First-principles data

Cl on C's site in a stack of monoclinic HfO2(001) between Ti3AlC(001) electrodes, 0.8 Å inside the electrode from interface 1, at a site bonded to 6 Ti, 7.5×10¹³ per cm²
functional: DFT (r2SCAN)
remark: one site in one model; the defect moves or rebonds away from this site
Cl–Ti bond length, the shortest bond of the Cl atom: 2.31 Å

polar orthorhombic (Pca21) HfO2 with In on 6.25% of the cation sites and compensating vacancies on 1.56% of the O sites, (001) film, εxx = εyy = 0%, single SQS cell (Hf30In2O63)
functional: DFT (r2SCAN)
remark: not checked against measurements
average low-frequency dielectric constant at constant strain: 21.2
out-of-plane static dielectric constant at fixed strain: 22.2
average high-frequency dielectric constant ε∞: 4.67
static dielectric tensor component ε11 at fixed strain, with 1 along the long axis a: 18.8
ε22^S (static): 22.8
clamped static relative permittivity along the polar axis c: 22.2

reaction H2* + Br* → HBr* + H* on Si-terminated tetragonal MoSi2(112)
functional: optB88-vdW//rev-vdW-DF2
remark: not checked against measurements
ΔrE for separately adsorbed species: 0.83 eV

gas-phase reaction Ru(allyl)2(CO)2 → Ru(allyl)(CO)2 + allyl
functional: ωB97M-V//PBE0-D3(BJ)
remark: not checked against measurements; unsure, as CCSD(T) disagrees
BDE at 298 K: 238.2 kJ mol⁻¹
reaction free energy at 298 K and 1 bar: 176 kJ mol⁻¹
reaction free energy at 500 K and 1 bar: 134 kJ mol⁻¹
reaction free energy at 700 K and 1 bar: 92 kJ mol⁻¹

H-terminated Si(100)-(2×1) with one H per dimer atom, reaction Si-H* + HfCp(NMe2)3 → Si-Hf(C5H5)(NMe2)2* + HNMe2 (ligand exchange on a hydrogen-ended surface), 1.18 nm² slab cell
functional: HSE06-D3(BJ)//r²SCAN+rVV10
remark: not checked against measurements
adsorption energy before reaction (negative if bound): -0.81 eV
overall reaction energy, from separated reactants to separated products: -0.47 eV
best-site reaction energy including product desorption, from separated reactants to separated products (best of the sites found): -0.53 eV
ΔE_rxn from the separated reactants to the adsorbed products, prior to desorption: -0.83 eV
energy of desorption of the gaseous product: 0.36 eV

polar o-phase (Pca21) Hf0.5Zr0.5O2 (011) film with 8 layers of metal ions and vacuum on both sides, polar axis c, Hf and Zr in alternate planes, at -1.5% biaxial strain, bare, faces named by its polarization as cut
functional: r²SCAN+rVV10
remark: not checked against measurements; the film left that phase as it relaxed, and what it became depends on the search
⟨M–O⟩ bond length of 3-coordinated O at the negative polar (P⁻) termination: 2.13 Å
avg. O Bader charge (bound to 3 cations, negative polar face): -1.31 e

gas-phase dissociative ionization e⁻ + iPr-fmd → (CH3)2CHNCH⁺ + NiPr + 2 e⁻, parent molecule: the neutral radical of the N,N'-diisopropylformamidinato ligand
functional: ωB97M-V//ωB97X-D3(BJ)
remark: not checked against measurements
thermodynamic threshold energy at 0 K: 9.65 eV

Be/O co-substituted zinc-blende Al0.75Sc0.25N with cation-site Be and anion-site O fractions of 4.17% and 4.17% respectively, stress-free, Al34Sc12Be2N46O2 SQS supercell, one configuration
functional: DFT-PBEsol
remark: not checked against measurements
relative energy with respect to the wurtzite phase: 93.3 meV per formula unit

gaseous InCl(NEtMe), name: chloro(ethylmethylamido)indium
functional: PBE0-D3(BJ)//ωB97X-D3(BJ)
remark: not checked against measurements
VIE: 8.25 eV
EA_v: 1.32 eV
adiabatic EA: 2.38 eV
VDE of the anion: 2.89 eV

wurtzite gallium nitride, vacancy–arsenic complex (V_N–As_N), charge +1, atom: As with 4 Ga at 2.26 to 2.29 Å, part of the defect
functional: PBEsol ΔSCF on r²SCAN geometries
remark: such values missed their lab check
As 3d binding energy minus that of arsenic substituting for gallium in charge state +2: -4.29 eV

H2O-adsorbed α-quartz SiO2 (0001) surface, 9.7 geminal silanol groups/nm², associative (non-dissociative) adsorption at 0.70 nm⁻²
functional: r²SCAN+rVV10
deformation energy of the surface: 0.27 eV
E(adsorbate in adsorbed geometry) − E(relaxed free adsorbate): 0.01 eV
ΔE_int of the deformed adsorbate and slab: -0.81 eV
adsorption energy contribution from nonlocal vdW correlation: -0.07 eV
ΔE_ZPE on adsorption: 0.10 eV
top harmonic vibrational wavenumber of the adsorbate: 3864 cm⁻¹

Ru(PF3)5 on I/Ru(0001) at an I precoverage of 2.5 atoms/nm², simulation cell of 1.59 nm² in the surface plane
functional: rev-vdW-DF2
remark: this method missed its lab check on clean surfaces; the layer has a lower arrangement that the search missed; the search may have missed a lower arrangement of the layer
ΔE_ads (negative for stable adsorption): -0.68 eV
adsorption energy penalty vs. the clean surface (positive = weaker binding): -0.17 eV

Au_n cluster (n = 6) on a clean wurtzite ZnO(10-10) slab, lowest-energy structure found, unreacted with the surface
functional: DFT-PBEsol
remark: the same calculation in r2SCAN+rVV10 missed its lab check; a larger cell may hold a lower, longer shape
energy released per atom when isolated adatoms aggregate into the cluster (positive if exothermic): 1.25 eV
binding energy of one atom to the rest of the adsorbed cluster, relative to an isolated adatom (positive if bound): 1.89 eV
E_form per atom (vs. bulk metal): 0.96 eV
binding energy per atom relative to free atoms (positive = bound): 2.78 eV
reaction energy for dissociation into adsorbed fragments of 4 and 2 atoms: 0.90 eV
reaction energy for dissociation into adsorbed fragments of 3 and 3 atoms: 2.47 eV

Lu2MgGe2 (space group P4/mbm), r2SCAN structure
functional: LAK + Boltzmann transport with a constant mean free path
remark: the same calculation in r2SCAN missed its lab check
weak-field ordinary Hall coefficient at 295 K with the magnetic field along the a axis: -2.33 ×10⁻¹⁰ m³/C
initial slope dρ_H/dB of the ordinary Hall resistivity at 295 K for B ∥ c (negative if electron-like): 15.3 ×10⁻¹⁰ m³/C
ordinary ⟨RH⟩ (295 K, B → 0, orientation average): 3.54 ×10⁻¹⁰ m³/C

CH2NH2* → CHNH2* + H* on Ir(111)
functional: r²SCAN+rVV10//rev-vdW-DF2
remark: not checked against measurements
ΔrE for separately adsorbed species: -0.21 eV

beta-gallium oxide, vacancy–nitrogen complex (V_Ga–N_O), charge +3, spin 1/2, on the Ga site with 4 O at a mean 1.84 Å and the O site with 3 Ga at a mean 1.91 Å, about Cs symmetry, nucleus: O with 1 N at 1.33 Å and 1 Ga at 1.98 Å, 1.33 Å from the atom with the most spin, mean of 2 alike
functional: r²SCAN on HSE06 geometries
¹⁷O nuclear quadrupole coupling e²Qq/h: -14.6 MHz
net unpaired spin inside the atomic Voronoi polyhedron: 0.155 electrons

CHNH2* → NH2* + CH* on Co(0001)
functional: rev-vdW-DF2
length of the breaking C-N bond in the transition state: 1.96 Å
magnitude of the TS imaginary frequency with the slab atoms held fixed: 392 cm⁻¹
q_Bader(ads) at the TS: -0.58 e
ΔE_ZPE‡ for the forward reaction: -0.08 eV

gaseous Mo(NtBu)(NMe2), name: (tert-butylimido)(dimethylamido)molybdenum
functional: ωB97M-V without VV10//ωB97X-D3(BJ)
remark: not checked against measurements
orientationally averaged static electronic polarizability: 22.5 Å³

gaseous Ta(NMe2)3, name: tris(dimethylamido)tantalum
functional: B2GP-PLYP-D3(BJ)//ωB97X-D3(BJ)
ΔE(singlet → triplet) excluding zero-point energy: 0.41 eV

La-substituted Al0.75Sc0.25N in the layered hexagonal phase, kept flat, with La at 12.5% cation-site occupancy, stress-free, Al30Sc12La6N48 SQS supercell, one configuration
functional: HSE06 on r²SCAN+rVV10 geometries
remark: not checked against measurements
relative energy with respect to the wurtzite phase: 160.4 meV per formula unit

polar o-phase (Pca21) ZrO2 (110) film with 5 layers of metal ions and vacuum on both sides, polar axis along c, clean surfaces
functional: one-shot HSE06 on r²SCAN+rVV10 orbitals and geometries
remark: this method missed its lab check; the k-mesh can miss a band edge
ionisation energy from the bulk band edge (face with the higher vacuum level): 6.97 eV
ionization energy from the bulk VBM at the surface with the lower vacuum level: 6.85 eV

the gas-phase dissociation SnH3(vinyl)⁺ (rearranged) → SnH3 + C2H3⁺
functional: ωB97M-V//ωB97X-D3(BJ)
remark: not checked against measurements
energy of dissociation at 0 K: 3.95 eV

pristine Pt(111), MoCl5 adsorbed, lateral cell area: 1.07 nm²
functional: transition-state theory on rev-vdW-DF2//r²SCAN+rVV10
remark: this method missed its lab check on desorption; includes a change of the surface's moments; its electronic state is in doubt
Arrhenius activation energy for molecular desorption (250 °C): 2.42 eV
log10 of the rate constant for non-dissociative desorption in s⁻¹ at 150 °C: -10.7
log10 of the rate constant for non-dissociative desorption in s⁻¹ at 250 °C: -5.1
log10 of the rate constant for non-dissociative desorption in s⁻¹ at 350 °C: -1.4
log10 of the rate constant for non-dissociative desorption in s⁻¹ at 450 °C: 1.2

interstitial H in amorphous In-Ga-Zn oxide (In:Ga:Zn = 1:2:1), 171-atom sample no. 1, Fermi level at the conduction band minimum, against ½H2
functional: DFT (r2SCAN)
remark: a learned potential made the glass; not checked against measurements; includes a lasting rearrangement of the glass
most-stable-site formation energy (charge -1, OH plus two adjacent trapped electrons): 0.51 eV